Simulation summary

Q: What does r2SCAN+rVV10 give for a surface W atom (bonded to O and 10 W, and to N of the adsorbate; 1.0 Å below the adsorbate-free surface's top heavy atom; one of 2 alike) beside the adsorbed product of the step Hf(NMe2)4 → Hf(NMe2)3* + NMe2* on O(2×1)/W(110) with threefold-hollow adsorption at θ_O = 0.5 (coverage 0.88 per nm²) (remark: the product may have lower forms)?
A: The bond length d(W-O) is 2.21 Å, the length of the shortest tungsten–tungsten bond is 2.61 Å, the longest W-W bond distance is 3.35 Å and the W(surface)-N(adsorbate) bond distance is 2.41 Å.